Calculated properties

Calculations on an O atom (bonded to 1 In, 1 Ga and 1 Zn; 3.52 Å from the defect) at interstitial H (charge -1; as a hydroxyl; nearest metals In at 2.5 Å, Zn at 2.6 Å, In at 2.6 Å, Ga at 2.8 Å and Zn at 2.8 Å) in amorphous InGaZnO4 (cooled at 3 K/ps) with DFT-r2SCAN (remark: not checked against measurements; a learned potential made the glass; it may ionize in a larger cell; metals trap two of the electrons, and in HSE06 such forms are almost never as stable as charge +1; without the cell's charged background, about 0.2 eV higher per unit of positive charge; with the core hole its sign may differ) yield an O 1s binding energy shift in the initial-state approximation, relative to the O mean in the pristine film of -0.15 eV and a change in the atom's initial-state O 1s binding energy on introducing the defect of 0.03 eV.